Calculated properties

1. rhombohedral Sc2AsS(11-20) slab [R-3m, No. 166], 9.3 Å film: GGA-PBEsol density of states N(E) averaged over approximately EF ± 0.2 eV 0.453 states/eV per atom
2. orthorhombic Co13Ga3 [Amm2, No. 38], Si_{Ga} (next to 11 Co and 1 Ga), 1 in 6: PET-OMat-S (machine-learned potential) substitutional energy -0.74 eV
3. tetragonal PdNi4(110) slab [I4/m, No. 87], 12.0 Å film: GGA-PBEsol WF 4.57 eV
4. tetragonal BaRh2Zn2 [I4/mmm, No. 139]: HSE computed energy band gap 0.00 eV
5. rhombohedral SrTa3O6 [R3m, No. 160], neutral Va_{Sr}, 50-atom cell, from the pure elements: rMS-RPBEl (remark: doubtful: it includes the strain energy of another functional's geometry) formation energy -3.95 eV
6. tetragonal Y5GaAl4(110) slab [P4/mmm, No. 123], 10.1 Å film: HISS WF 3.33 eV
7. monoclinic NbMoS2Se2 [Cm, No. 8], atomically thin sheet, 2 layers: r2SCAN+D3(BJ) density of states N(E) averaged over approximately EF ± 0.2 eV 0.503 states/eV per atom
8. InGa2TeSe2 [Cm]: r2SCAN+D3(BJ)-ATM me* 0.14 m0
9. orthorhombic HfV2P(100) slab [Cmcm, No. 63], 6.7 Å film: HSE density of states N(E) averaged over approximately EF ± 0.2 eV 0.625 states/eV per atom
10. trigonal Ta2Mo2CN [P-3m1, No. 164], B_{C}, 1 in 4: revTPSS density of states N(E) averaged over approximately EF ± 0.4 eV 0.549 states/eV per atom
11. tetragonal YPd4Sb2(001) slab [P4_2/mnm, No. 136], 10.8 Å film: SevenNet-0 (machine-learned potential) surface energy 0.93 J/m²
12. ScTe3, neutral Va_{Sc} in a sheet, 32-atom cell: r²SCAN geometric thickness (center to center of the outermost atoms) 8.890 Å, mean outward relaxation of the nearest neighbours around the defect 0.018 Å, largest displacement of a host atom 0.180 Å
13. monoclinic Nb2Al3(100) slab [C2/m, No. 12], 10.4 Å film: DFT-LDA (remark: doubtful: it includes the strain energy of another functional's geometry) surface energy 1.99 J/m²
14. K4SnPbSe2Te2 [Pm]: r2SCAN+D3(BJ) (remark: doubtful: it includes the strain energy of another functional's geometry) excess enthalpy over a mechanical mixture of P21/m K2PbSeTe and P21/m K2SnSeTe 0.193 meV/atom
15. triclinic Pb7SeTe6 [P-1, No. 2], neutral Va_{Pb} (site 1 of 4), 28-atom cell: HSE computed widest DOS gap near the Fermi level EF 1.246 eV, computed HOMO-LUMO gap 0.000 eV
16. monoclinic InAl5N3As3 [Cm, No. 8], Se_{As} (site 2 of 3), 1 in 9: HSE (remark: doubtful: it includes the strain energy of another functional's geometry) substitutional energy -0.35 eV